gallium nitride (GaN), complex of a Li atom occupying a Ga lattice site and an In atom occupying a Ga lattice site, charge 0, spin 1, about C1 symmetry, nucleus: Ga with 4 N at 1.92 to 1.95 Å, 1.95 Å from the atom with the most spin | HSE (remark: the isotropic part lacks core polarization) | ⁶⁹Ga isotropic hyperfine coupling -52.5 MHz | Ga-69 dipolar hyperfine constant A_dip (A∥ = A_iso + 2A_dip) 0.82 MHz
out-diffusion of H toward the Al-terminated γ-TiAl(110) surface, indices of the four-atom cell, 1.5 H atoms/nm², from its most stable site 2.15 to 5 Å deep to that up to 2.15 Å deep | BEEF-vdW on rescaled rev-vdW-DF2 geometries (remark: not checked against measurements) | overall classical barrier height (ZPE excluded) 0.54 eV
chlorinated (0001) surface of α-Al2O3 bearing 5.1 terminal chlorine atoms and 5.1 bridging OH groups per square nanometer, etch step *AlCl + *OH + HF(g) → *AlCl-F + H2O(g) (HF turning OH into H2O), simulation cell of 1.37 nm² | HSE06-D3(BJ)//r²SCAN+rVV10 (remark: not checked against measurements) | adsorption energy E_ads before reaction (negative = exothermic) -0.42 eV | reaction energy from separated reactants to separated products -0.02 eV
heavily Si-doped GaAlAs2 (P-4m2) with 3.12% substitution on the As sublattice (6.8×10²⁰ cm⁻³), ordered alloy, neutral dopants in a periodic supercell, undoped r2SCAN lattice parameters, without SOC | r²SCAN (remark: the same calculation in HSE06 missed its lab check) | absorption-edge blueshift 0.210 eV | optical m* for p-type carriers 0.505 m_0 | unscreened plasma frequency 1.37 eV
As-doped wurtzite GaN (4.17% anion substitution), unstrained Ga48N46As2 supercell | HSE06 on r²SCAN+rVV10 geometries (remark: this method missed its lab check) | computed energy gap (counting any defect levels) 2.58 eV
amorphous multicomponent oxide with In, Ga and Zn cations in a mole ratio of 2:3:1, O atom (neighbours Ga at 1.87 Å (which has 4 O), In at 2.25 Å (5 O), In at 2.25 Å (5 O), In at 2.41 Å (6 O)), sample 5, generated by quenching, no defect introduced, smeared by 1 eV, energy axis anchored to the peak position measured for ZnO | r²SCAN with half a core hole (remark: such values missed their lab check; a learned potential made the glass) | oxygen K-edge photoabsorption onset (defined by σ reaching 0.25 Mb) 531.68 eV | E_centroid (O K-edge XAS, 528–548 eV) 538.68 eV | 1st peak energy in O K-XANES (of 3 peaks) 533.1 eV | hν at the 2nd of 3 O K-edge absorption maxima 537.4 eV | O K-edge absorption peak energy (3rd of 3 peaks) 543.4 eV
adsorbed Pd6 cluster on the basal plane of monolayer 1T-PtSe2, lowest-energy structure found, unreacted with the surface | r²SCAN+rVV10 (remark: this method missed its lab check; rests on an intact structure that is metastable against reacting with the surface) | −E_form per atom of the adsorbed cluster, relative to isolated adatoms (positive = stable) 0.40 eV | E_detach (one atom to an isolated adatom) 0.62 eV | binding energy per atom relative to free atoms (positive = bound) 3.11 eV | dissociation energy into adsorbed 4-atom and 2-atom clusters 0.92 eV | dissociation energy into adsorbed 3-atom and 3-atom clusters 0.90 eV
clean Mo(110), Br atom (bonded to 3 Mo of the surface) of adsorbed atomic Br, coverage 0.89 × 10¹⁴ cm⁻² | PBEsol ΔSCF on r²SCAN+rVV10 geometries (remark: not checked against measurements) | BE(Br 3d5/2) + Φ(adsorbate-free surface) − BE(Br 3d5/2, Br bonded to H in HBr gas) -2.89 eV